Computed values

Sr₂MnWO₆ in C2/m by r2SCAN+U -> pressure derivative of the band gap -50.1 meV/GPa, computed dE_g/d ln V 6.97 eV, computed volume deformation potential of the minimum direct band gap 7.04 eV, log-log slope of magnetic moment versus volume 0.11, bulk modulus −V(∂P/∂V) 139 GPa
MgCoMnO₄ in P2/m by r2SCAN+U -> pressure derivative of the band gap -6.0 meV/GPa, computed dE_g/d ln V 0.82 eV, computed volume deformation potential of the minimum direct band gap 0.80 eV, log-log slope of magnetic moment versus volume 0.22, bulk modulus −V(∂P/∂V) 138 GPa
La₃YFe₄O₁₂ in Pm by r2SCAN+U -> pressure derivative of the band gap -0.4 meV/GPa, computed dE_g/d ln V 0.08 eV, computed volume deformation potential of the minimum direct band gap 0.08 eV, log-log slope of magnetic moment versus volume 0.12, bulk modulus −V(∂P/∂V) 179 GPa
Sr3TiVO7 in I4mm by r2SCAN+U -> pressure derivative of the band gap -15.5 meV/GPa, computed dE_g/d ln V 2.33 eV, computed volume deformation potential of the minimum direct band gap 2.38 eV, log-log slope of magnetic moment versus volume 0.55, bulk modulus −V(∂P/∂V) 150 GPa
manganese(IV) sulfate in R3 by r2SCAN+U -> pressure derivative of the band gap 107 meV/GPa, computed dE_g/d ln V -5.36 eV, computed volume deformation potential of the minimum direct band gap -5.14 eV, log-log slope of magnetic moment versus volume 0.95, bulk modulus −V(∂P/∂V) 50.1 GPa
lead sesquioxide in Pnma by r2SCAN -> pressure derivative of the band gap 9.3 meV/GPa, computed dE_g/d ln V -1.18 eV, computed volume deformation potential of the minimum direct band gap -1.43 eV, bulk modulus −V(∂P/∂V) 128 GPa
barium manganate(V) in R-3m by r2SCAN+U -> pressure derivative of the band gap 0.1 meV/GPa, computed dE_g/d ln V -0.01 eV, computed volume deformation potential of the minimum direct band gap -0.03 eV, log-log slope of magnetic moment versus volume 0.12, bulk modulus −V(∂P/∂V) 78.4 GPa
ZnInF₃ in Cmcm by r2SCAN+rVV10 -> pressure derivative of the band gap -152 meV/GPa, computed dE_g/d ln V 4.48 eV, computed volume deformation potential of the minimum direct band gap 4.48 eV, bulk modulus −V(∂P/∂V) 29.5 GPa
kusachiite (copper bismuthate) by r2SCAN -> pressure derivative of the band gap -13.8 meV/GPa, computed dE_g/d ln V 0.85 eV, computed volume deformation potential of the minimum direct band gap 0.82 eV, log-log slope of magnetic moment versus volume 0.00, bulk modulus −V(∂P/∂V) 61.2 GPa
Ta₂OTe₄Br₁₀ in P-1 by r2SCAN+rVV10 -> pressure derivative of the band gap -97.9 meV/GPa, computed dE_g/d ln V 1.58 eV, computed volume deformation potential of the minimum direct band gap 1.70 eV, bulk modulus −V(∂P/∂V) 16.1 GPa
In₃PO₄ in P6₃ by r2SCAN -> pressure derivative of the band gap -326 meV/GPa, computed dE_g/d ln V 5.85 eV, bulk modulus −V(∂P/∂V) 18.0 GPa
rock-salt barium selenide by r2SCAN+rVV10 -> pressure derivative of the band gap -38.3 meV/GPa, computed dE_g/d ln V 1.56 eV, computed volume deformation potential of the minimum direct band gap 2.01 eV, bulk modulus −V(∂P/∂V) 40.7 GPa; vs experiment: bulk modulus = 43 GPa (high-pressure x-ray diffraction)
HfZrSe6 in Pm by r2SCAN+rVV10 -> pressure derivative of the band gap -139 meV/GPa, computed dE_g/d ln V 4.86 eV, computed volume deformation potential of the minimum direct band gap 4.39 eV, bulk modulus −V(∂P/∂V) 35.0 GPa
Sr2N2S in C2/c by r2SCAN -> pressure derivative of the band gap -4.0 meV/GPa, computed dE_g/d ln V 0.22 eV, computed volume deformation potential of the minimum direct band gap 0.26 eV, log-log slope of magnetic moment versus volume 0.33, bulk modulus −V(∂P/∂V) 54.6 GPa
LiMg₄V₃O₁₂ in I-42d by r2SCAN -> pressure derivative of the band gap 1.5 meV/GPa, computed dE_g/d ln V -0.17 eV, computed volume deformation potential of the minimum direct band gap -0.08 eV, bulk modulus −V(∂P/∂V) 112 GPa
K2TiOSe2 in C2/m by r2SCAN+rVV10 -> pressure derivative of the band gap -199 meV/GPa, computed dE_g/d ln V 2.60 eV, computed volume deformation potential of the minimum direct band gap 2.51 eV, bulk modulus −V(∂P/∂V) 13.1 GPa
Ruddlesden-Popper Sr2HfO4 in I4/mmm by r2SCAN -> pressure derivative of the band gap 10.6 meV/GPa, computed dE_g/d ln V -1.41 eV, computed volume deformation potential of the minimum direct band gap -0.09 eV, bulk modulus −V(∂P/∂V) 133 GPa
C₃H₁₂Li₂N₆O₇S in C2/c by r2SCAN+rVV10 -> pressure derivative of the band gap 134 meV/GPa, computed dE_g/d ln V -3.36 eV, computed volume deformation potential of the minimum direct band gap -3.43 eV, bulk modulus −V(∂P/∂V) 25.1 GPa
AgInZrS₄ in Imma by r2SCAN -> pressure derivative of the band gap -17.2 meV/GPa, computed dE_g/d ln V 1.23 eV, computed volume deformation potential of the minimum direct band gap 1.23 eV, bulk modulus −V(∂P/∂V) 71.8 GPa
SrTiSi3O9 in P-6c2 by r2SCAN -> pressure derivative of the band gap 32.0 meV/GPa, computed dE_g/d ln V -3.87 eV, computed volume deformation potential of the minimum direct band gap -4.15 eV, bulk modulus −V(∂P/∂V) 121 GPa
BaCrF5 in P212121 by r2SCAN+U -> pressure derivative of the band gap 16.9 meV/GPa, computed dE_g/d ln V -0.79 eV, computed volume deformation potential of the minimum direct band gap -0.75 eV, log-log slope of magnetic moment versus volume 0.02, bulk modulus −V(∂P/∂V) 47.0 GPa
ReCO₄N₃H₆ in P-1 by r2SCAN+rVV10 -> pressure derivative of the band gap -133 meV/GPa, computed dE_g/d ln V 2.52 eV, computed volume deformation potential of the minimum direct band gap 2.48 eV, bulk modulus −V(∂P/∂V) 19.0 GPa
Y₃Ga₅ZrO₁₄ in P321 by r2SCAN -> pressure derivative of the band gap 32.7 meV/GPa, computed dE_g/d ln V -4.70 eV, computed volume deformation potential of the minimum direct band gap -4.75 eV, bulk modulus −V(∂P/∂V) 144 GPa
Ni(VO)₂(PO₄)₂ in P2₁/c by r2SCAN+U -> pressure derivative of the band gap -23.1 meV/GPa, computed dE_g/d ln V 2.17 eV, computed volume deformation potential of the minimum direct band gap 1.98 eV, log-log slope of magnetic moment versus volume 0.17, bulk modulus −V(∂P/∂V) 93.6 GPa